DFT results

DFT (r2SCAN) gives Y2SnGe [P21/m] a N(EF) including spin-orbit coupling of 0.45 per eV per atom. hybrid DFT (HSE06) gives K4MgU3O12 [Im-3m] a calculated band gap in the presence of spin-orbit coupling of 3.31 eV. r2SCAN+U+rVV10 predicts that CdInVCl6 [C2] has a magnetic moment on the vanadium atom of 1.78 μB. DFT (r2SCAN) gives BaMg2Au [Cmcm] a real relative permittivity (n² − k²) at 633 nm of -3.6 and an ε2 at 633 nm of 13. DFT (r2SCAN) predicts that Nb4NiP [P4/mcc] has a colour parameter L* of 83, an a* of -2, a b* coordinate in CIELAB colour space of 4 and a chroma in the CIE L*a*b* colour space of 4. DFT (r2SCAN) gives Y2Cu2O5 [Pnma] a hole effective mass along [100] of 2.3 mₑ, a hole effective mass along b of 22 mₑ and a hole eff. mass (c direction) of 47 mₑ. DFT (r2SCAN) gives Li2Co12P7 [P-6] a DOS at the Fermi level of 0.35 per eV per atom. r2SCAN+U predicts that Sr3CoTi2O9 [P-3m1] has a compression modulus of 185 GPa. DFT (r2SCAN) gives Ca2AgZn3Sn4 [P-4m2] a ⟨q_Bader⟩(Ca) of 1.43 e, a ⟨q_Bader⟩(Ag) of -0.45 e, a ⟨q_Bader⟩(Zn) of -0.14 e and a ⟨q_Bader⟩(Sn) of -0.50 e. DFT (r2SCAN) gives YPt3As [I4mm] an average volume per atom of 18.3 Å³ per atom. r2SCAN+rVV10 predicts that La3Au2Sb3 [P63/mmc] has an ε2 at 0.5 eV excluding the intraband (Drude) term of 5.6, an ε2 at 0.75 eV excluding the intraband (Drude) term of 14, an ε2 at 1 eV excluding the intraband (Drude) term of 19, an ε2 at 1.25 eV excluding the intraband (Drude) term of 15, an ε2 at 1.5 eV excluding the intraband (Drude) term of 17 and an ε2 at 2 eV excluding the intraband (Drude) term of 19. DFT (r2SCAN) predicts that LiSrN [Pnma] has an electron DOS mass mde of 0.27 mₑ, an effective density of states for electrons at room temperature of 3.6e+18 per cm³, a spacing of the two lowest CBs of 1.30 eV, a hole effective mass mp* of 2.8 mₑ, an effective hole mass for density of states calculations of 6.3 mₑ and a hole effective density of states (Nv) at room temperature of 3.9e+20 per cm³. DFT (r2SCAN) gives Hf2NbGe [P4/mmm] (remark: metallic, and in good metals electrons carry most of the heat) an electron thermal conductivity ke at room temperature (WF law) of 20 W/mK, a ratio of bulk modulus to shear modulus of 2.62, a longitudinal speed of sound of 4.21 km/s, a shear wave velocity of 2.12 km/s, a Debye sound velocity vD of 2.38 km/s, a Debye temp. of 266 K and a theoretical minimum κL of 0.66 W/mK. DFT (r2SCAN) predicts that FeGa2Se3S [P1] has a Fe 3d electron count per atom (filled states) of 6.4, an occupied Fe 3d band centre relative to the VBM of -3.11 eV, a Ga 4s electron count per atom (filled states) of 1.0, an occupied Ga 4s band centre relative to the VBM of -7.97 eV, a Ga 4p electron count per atom (filled states) of 1.7 and a Se 4p electron count per atom (filled states) of 4.6. DFT (r2SCAN) predicts that La6FeGa2 [P-62m] has a net magnetic moment μ of 0.00 μB per atom. r2SCAN+U predicts that Ag2FeGaO4 [P-3m1] has a Ga 4p electron count per atom (filled states) of 0.7, an occupied Ga 4p band centre relative to the VBM of -4.49 eV, an O 2p electron count per atom (filled states) of 5.1 and an occupied O 2p band centre relative to the VBM of -3.56 eV.